Calculated properties

When Mg2Ag5Cd (P4/mmm) is calculated with r2SCAN+rVV10, the formation energy is -0.12 eV/atom.